Computed values

Formula & Case & Functional & Remark & Binding energy offset of the hafnium 4f7/2 photoemission peak from the substrate's own peak [eV] \\
\hline
amorphous HfO2 with 6.7 F per nm² & surface Hf atom (bonded to 3 O and 3 F, and to O of the adsorbate; 2.7 Å below the adsorbate-free surface's top heavy atom) beside intact adsorbed CO2, coverage 0.84 per nm² & PBEsol ΔSCF on r²SCAN+rVV10 geometries & its lab check passed, but had no case like this; one small patch, and a learned potential made the glass; the surface is metastable, as it has a lower form; a bond of the surface opens; less sure for a transition metal in a compound & 0.81 \\